Compound  System  Theory  Remark  Result
Cu substituting for Ni at the coincidence interface of NiAl(110) with two sheets of graphene  most stable site, one solute atom per 1.04 nm², matched at 9:20 surface cells, rotated by 30°, graphene strained by 0.8% and -1.2%  r2SCAN+rVV10  an idealized interface, with no sites tried inside the graphene  shortest Cu-Al distance from the solute 2.51 Å; shortest Cu-Ni distance from the solute 2.83 Å; Bader charge of the Cu solute -1.17 e; Voronoi volume of the Cu solute 16.4 Å³
(001) facet of monoclinic ZrO2 hydroxylated to 7.5 bridging OH sites per nm²  band of the Hf-Cl stretch of Cl bonded to Hf (2 modes per cell) at the reacting site after the step O-H* + HfCl4 → O-HfCl3* + HCl, simulation cell of 1.1 nm²  rev-vdW-DF2  such values missed their lab check in r2SCAN+rVV10; the product may have lower forms; less sure, as it couples to atoms that were held  harmonic wavenumber (intensity-weighted mean) 316 cm-1
GaP  substitutional Cu impurity at the Ga site, charge -1, spin 1/2, about C1 symmetry, nucleus: P with 4 Ga at 2.36 to 2.39 Å, 5.93 Å from the atom with the most spin  DD-PBE0 on HSE06 geometries  -  net spin on the atom (in its Voronoi cell) 0.033 electrons
(101) face of α-cristobalite (SiO2) bearing 4.9 single silanols (≡Si–OH) per square nanometre  reaction O-H* + La(iPrCp)3 → O-La(iPrCp)2* + iPrCpH (first ligand exchange), simulation cell of area 1.63 nm²  HSE06-D3(BJ)//r2SCAN+rVV10  r2SCAN+rVV10 missed its lab check on barriers; crowded by its periodic images  activation barrier (from the adsorbed state) 0.73 eV; transition-state energy (relative to the separated reactants) -1.11 eV; reverse barrier (from the adsorbed products) 0.59 eV
amorphous In-Ga-Zn oxide (In:Ga:Zn = 1:3:2)  O atom (bonded to 1 In and 2 Ga; 3.60 Å from the defect) at an O vacancy with one H 2.2 Å away (charge -1; as H on metal; the missing O was bonded to 3 Ga; the metals nearest to the vacant site are Ga at 1.6 Å, Ga at 1.6 Å, Ga at 2.5 Å, Ga at 3.2 Å and Ga at 3.3 Å)  LAK on r2SCAN geometries  such values missed their lab check; a learned potential made the glass; metals trap two of the electrons, and in HSE06 such forms are almost never as stable as charge +1  quadrupole coupling C_Q of ¹⁷O 4.75 MHz
AB-type thermal Ru ALD on Ru(10-11) (A = Ru(EtPh)(chd), B = HCOOH)  doses: 10 Pa for 2 s then 100 Pa for 10 s, with 5 s purges, PhEt: ethylbenzene, chd: 1,3-cyclohexadiene  a mean-field microkinetic model on rev-vdW-DF2 (worse than guessing on published processes)  this model missed its lab check; the model has no sink for the precursor's carbon, so any that stays limits growth; by-products leave only because the model's crowding weakens their binding; self-limited growth  net Ru growth per cycle (400 °C) 2.5 atoms/nm²
SiO2 on 4H-SiC(11-20)  C atom (bonded to 1 H at 1.09 Å and 3 Si at 1.85 to 1.88 Å; bonded to the added H; 2.2 Å into the 4H-SiC from the interface) at a Si vacancy with added 2 H (charge -1; spin moment 1 μB; 2.1 Å into the 4H-SiC from the interface) in a stack  r2SCAN ΔSCF on HSE06 geometries  atoms' shifts narrowly missed their lab check; one small model of the interface; the mean of any spin-split line  core-level C 1s binding-energy shift (relative to the same atom without the defect) -0.59 eV
amorphous InGaZnO_x (In/Ga/Zn molar ratio 1/4/1)  O atom (bonded to 2 In and 1 Ga; 3.44 Å from the defect) at interstitial H (charge +1; as a hydroxyl; nearest metals Ga at 2.3 Å, In at 2.5 Å, In at 2.5 Å, Ga at 2.6 Å and Ga at 2.8 Å)  LAK on r2SCAN geometries  such values missed their lab check; a learned potential made the glass  quadrupole coupling C_Q of ¹⁷O 4.97 MHz